Calculated properties

Compound, Space group, Method, Result
PdGe12Si16P3, P1, HSE06, calculated least direct gap 0.35 eV
AuMg3Ca, P2_1/m, r2SCAN, interband ε2 (3 eV) 5.4; interband ε2 (5 eV) 2.1
AuNiCs2O4, Fdd2, r2SCAN+U+rVV10, mean spins with what they induce (Ni) 1 μB
Pd3Zr, Pm-3m, r2SCAN, states at the Fermi level 0.25 per eV per atom
Nb10C7, C2/m, r2SCAN, mean interband ε2 from 800 to 2500 nm 46
C12H8Cl2FeN4, P2_1/c, r2SCAN+rVV10, formation energy 0.0 eV per atom
In2Ir2Sr, P2_1/m, r2SCAN, resistivity times mean free path along worst axis 45.5 ×10⁻¹⁶ Ω m²
SnAg2La, Fm-3m, r2SCAN, volume 23 Å³ per atom
YPd8Zn2, C2/m, r2SCAN, field gradient Vzz (Y) -0.88 ×10²¹ V/m²; field gradient's asymmetry (Y) 0.77; field gradient Vzz (Zn) -1.91 ×10²¹ V/m²; field gradient's asymmetry (Zn) 0.02; quadrupole coupling size (Zn) 5.64 MHz; highest NQR line (Zn) 1.69 MHz
IrFeMn6, P4/mmm, r2SCAN, unscreened plasma energy of free electrons 3.14 eV; lowest plasmon 12.97 eV; sunlight absorbed by an opaque piece 42 %; daylight through a 10 nm film 16 %; mean interband ε2 from 800 to 2500 nm 31
Ga2CuSrSi, Imm2, r2SCAN, nearest neighbours (Cu–Si) 2.49 Å; nearest neighbours (Ga–Si) 2.51 Å; nearest neighbours (Sr–Ga) 3.24 Å
UTl3Cl6, P2_1/c, r2SCAN+U, volume 33 Å³ per atom